First-principles data

## amorphous InGaZnO4 (cooled at 3 K/ps), O atom (neighbours Ga at 1.83 Å (which has 4 O), Ga at 1.87 Å (5 O), In at 2.22 Å (5 O); 3.32 Å from the defect) at an O vacancy (charge 0; the missing O was bonded to 2 In and 1 Zn; nearest metals In at 1.8 Å, In at 1.9 Å, Zn at 2.0 Å, Ga at 3.0 Å and Zn at 3.4 Å)
r²SCAN results
remark: not checked against measurements; a learned potential made the glass; with the core hole its sign may differ
initial-state O 1s binding-energy shift (relative to its element's mean in the defect-free film): -0.58 eV
initial-state O 1s binding-energy shift (relative to the same atom without the defect): -0.51 eV